DFT results

A defect pair of an interstitial O atom and a C self-interstitial in 4H-SiC (4H polytype, charge +1, spin 1/2, about Cs symmetry, nucleus: C with 1 O at 1.46 Å, 1 C at 1.48 Å and 2 Si at 1.86 Å, 1.48 Å from the atom with the most spin) was studied in PBEsol on HSE06 geometries, where its isotropic HFCC for ¹³C equals -14.4 MHz, its b(¹³C) (where A∥ = a + 2b) equals 4.56 MHz and its N↑ − N↓ in the atom's Voronoi cell equals 0.047 electrons.